Computed values

triclinic barium rhodium phosphide (Ba4RhP) (P-1, triclinic) was studied in DFT-PBEsol, where its a-axis lattice constant equals 4.511 Å, its b equals 7.914 Å, its lattice parameter c equals 8.026 Å, its ρ_calc equals 4.179 g cm⁻³, its average nearest-neighbour interatomic distance equals 3.053 Å and its average nearest-neighbor distance around P (CN = 6) equals 3.116 Å.